Simulation summary

- beta-Ga2O3 (C2/m), -1.5% biaxial strain in the (010) plane: PBEsol energy relative to the unstrained cell 5.527 meV/atom, mean in-plane stress, positive in tension -5.321 GPa
- Mg3N2 (magnesium nitride) (R-3c), +1% [0001] uniaxial strain, lateral dimensions fixed: PET-MAD-S 1.6+D3(BJ) (machine-learned potential) energy relative to the unstrained cell 0.751 meV/atom, uniaxial stress, positive in tension 2.046 GPa
- TiP2O6F2 (P-3m1), (0001) biaxial strain, ε = +0.75%: rVV10 energy relative to the unstrained cell 1.065 meV/atom, mean in-plane stress, positive in tension 1.751 GPa
- hexagonal magnesium boron nitride, (11-20) biaxial strain, ε = +1%: PET-OMat-S (machine-learned potential) energy relative to the unstrained cell 1.374 meV/atom, mean in-plane stress, positive in tension 1.749 GPa
- Sr4SiGeO8 (F222), under +2.25% shear between [100] and [001]: r2SCAN energy relative to the unstrained cell 0.661 meV/atom, shear stress 0.606 GPa
- Si4C3Ge (I-42m), +0.8% axial strain in the [001] direction: r2SCAN energy relative to the unstrained cell 0.605 meV/atom, uniaxial stress, positive in tension 1.993 GPa
- BN (boron nitride) (P-6m2), +1% axial strain in the [0001] direction: LDA energy relative to the unstrained cell -0.009 meV/atom, uniaxial stress, positive in tension 0.287 GPa
- Mg2Cd3Se3Te2 (R3m), -3.6% axial strain in the [0001] direction: PBEsol energy relative to the unstrained cell 6.233 meV/atom, uniaxial stress, positive in tension -1.798 GPa
- Pt3Cd (Pm-3m), (001) biaxial strain, ε = -1.6%: PET-MAD-S 1.6 (machine-learned potential) energy relative to the unstrained cell 4.761 meV/atom, mean in-plane stress, positive in tension -3.185 GPa
- LiCu3TiTe4 (P-43m), (111) biaxial strain, ε = +4.5%: PET-MAD-S 1.6 (machine-learned potential) energy relative to the unstrained cell 18.95 meV/atom, mean in-plane stress, positive in tension 2.698 GPa
- NaAgHgGeSSe3 (P1), (010) biaxial strain, ε = +1%: r2SCAN energy relative to the unstrained cell 0.448 meV/atom, mean in-plane stress, positive in tension 0.295 GPa
- B3 beryllium selenide, +2.4% (111) biaxial strain, out-of-plane dimension fixed: LAK energy relative to the unstrained cell 12.12 meV/atom, mean in-plane stress, positive in tension 4.382 GPa